First-principles data

We ran rev-vdW-DF2 on C(ads) on Rh(111) with an existing CH$_3$C coverage of 5.0 nm⁻² (cell cross-section 1.01 nm^2) and found that its shortest adsorbate-to-substrate C–Rh bond distance is 1.87 Å.